Computed values

- ordered In0.375Ga0.625As (space group R3m, no. 160), R3m-type order, 25% pairs of dissimilar atoms: DFT-HSE06 (remark: doubtful: it includes the strain energy of another functional's geometry) total energy minus that of the R3m configuration in which 38% of pairs are unlike -0.485 meV per atom